Al3Sc3SiN5 (space group Cm, no. 8), small pair separation by PBEsol -> calculated energy gap between occupied and unoccupied states 0.000 eV